Computed values

* strontium (Im-3m, cubic), neutral vacancy (VSr), pure-element reservoirs, 32-atom supercell: DFT (r2SCAN) formation energy 0.9 eV